Within DFT (r2SCAN), B on Si's site next to Mg on Si's site in α-quartz SiO2 (space group P3221) (charge -1, C1 symmetry, atom: the defect's B, with 3 O as neighbours) is found to have an Einstein frequency along the stiffest axis (all other atoms fixed) of 1154 cm⁻¹, an Einstein wavenumber along the intermediate principal axis (all other atoms fixed) of 1124 cm⁻¹ and an Einstein-oscillator wavenumber ν̃_E for one atom vibrating along its axis of smallest force constant in an otherwise rigid lattice of 592 cm⁻¹.